{"formula": "monoclinic Sr6RhAu2", "sg": "P21/c, monoclinic", "xc": "DFT-r2SCAN", "states at Fermi level with spin-orbit coupling [per eV per atom]": 0.57}
{"formula": "monoclinic Au4GeBi5", "sg": "C2/m, monoclinic", "xc": "r2SCAN+rVV10", "states at Fermi level with spin-orbit coupling [per eV per atom]": 0.46}
{"formula": "tetragonal Mg5In8Sn", "sg": "I-4, tetragonal", "xc": "DFT-r2SCAN", "states at Fermi level with spin-orbit coupling [per eV per atom]": 0.36}
{"formula": "Tl2AgCuBr5", "sg": "Cmc21", "xc": "r2SCAN+U+rVV10", "states at Fermi level with spin-orbit coupling [per eV per atom]": 0.55}
{"formula": "orthorhombic Rh3PuO6", "sg": "Cmmm, orthorhombic", "xc": "DFT-r2SCAN", "states at Fermi level with spin-orbit coupling [per eV per atom]": 0.47}
{"formula": "orthorhombic Pt4CuZn8", "sg": "Pmm2, orthorhombic", "xc": "DFT-r2SCAN", "states at Fermi level with spin-orbit coupling [per eV per atom]": 0.24, "cohesive energy with spin-orbit coupling [eV/atom]": 3.17}
{"formula": "orthorhombic Cs2BaPb4", "sg": "Cmcm, orthorhombic", "xc": "DFT-r2SCAN", "states at Fermi level with spin-orbit coupling [per eV per atom]": 0.20}
{"formula": "orthorhombic Ta3RuRh2", "sg": "Imma, orthorhombic", "xc": "DFT-r2SCAN", "states at Fermi level with spin-orbit coupling [per eV per atom]": 0.85, "cohesive energy with spin-orbit coupling [eV/atom]": 6.96}
{"formula": "tetragonal Y2IrSn", "sg": "P4/mmm, tetragonal", "xc": "DFT-r2SCAN", "states at Fermi level with spin-orbit coupling [per eV per atom]": 0.64}
{"formula": "orthorhombic Rh5Ir", "sg": "Cmmm, orthorhombic", "xc": "DFT-r2SCAN", "states at Fermi level with spin-orbit coupling [per eV per atom]": 1.12, "cohesive energy with spin-orbit coupling [eV/atom]": 5.46}
{"formula": "Sc4Hf3TiN8", "sg": "R-3m", "xc": "DFT-r2SCAN", "states at Fermi level with spin-orbit coupling [per eV per atom]": 0.26, "cohesive energy with spin-orbit coupling [eV/atom]": 6.91}
{"formula": "monoclinic AuSn2GeTe4", "sg": "P2/m, monoclinic", "xc": "r2SCAN+rVV10", "states at Fermi level with spin-orbit coupling [per eV per atom]": 0.28}
{"formula": "hexagonal Hf6PtIn2", "sg": "P-62m, hexagonal", "xc": "DFT-r2SCAN", "states at Fermi level with spin-orbit coupling [per eV per atom]": 0.73}
{"formula": "orthorhombic Y2PtZn3", "sg": "Pmm2, orthorhombic", "xc": "DFT-r2SCAN", "states at Fermi level with spin-orbit coupling [per eV per atom]": 0.56, "cohesive energy with spin-orbit coupling [eV/atom]": 3.66}
{"formula": "Rh2Ir3", "sg": "I4/mmm", "xc": "DFT-r2SCAN", "states at Fermi level with spin-orbit coupling [per eV per atom]": 1.11, "cohesive energy with spin-orbit coupling [eV/atom]": 5.96}
{"formula": "orthorhombic Sr2Au5Sn3", "sg": "Ibam, orthorhombic", "xc": "DFT-r2SCAN", "states at Fermi level with spin-orbit coupling [per eV per atom]": 0.38}
{"formula": "TaW3Mo8", "sg": "Immm", "xc": "DFT-r2SCAN", "states at Fermi level with spin-orbit coupling [per eV per atom]": 0.47}
{"formula": "hexagonal ordered PtZn2Ga0.5Al0.5", "sg": "P-6m2, hexagonal", "xc": "DFT-r2SCAN", "states at Fermi level with spin-orbit coupling [per eV per atom]": 0.20}
{"formula": "hexagonal Hf4Al3", "sg": "P6/mmm, hexagonal", "xc": "DFT-r2SCAN", "states at Fermi level with spin-orbit coupling [per eV per atom]": 0.33, "cohesive energy with spin-orbit coupling [eV/atom]": 5.43}
{"formula": "monoclinic Ba7Pd4Pt", "sg": "Cm, monoclinic", "xc": "DFT-r2SCAN", "states at Fermi level with spin-orbit coupling [per eV per atom]": 0.51}
{"formula": "Li3PaHf2Se6", "sg": "C2/m", "xc": "DFT-r2SCAN", "states at Fermi level with spin-orbit coupling [per eV per atom]": 0.34}
{"formula": "monoclinic Na2CeThTe4", "sg": "P2/m, monoclinic", "xc": "r2SCAN+rVV10", "states at Fermi level with spin-orbit coupling [per eV per atom]": 0.61}
{"formula": "monoclinic Ca5Ag2Sn5", "sg": "C2/m, monoclinic", "xc": "DFT-r2SCAN", "states at Fermi level with spin-orbit coupling [per eV per atom]": 0.39}
{"formula": "LaRhPtGa2", "sg": "P4/nmm", "xc": "DFT-r2SCAN", "states at Fermi level with spin-orbit coupling [per eV per atom]": 0.42}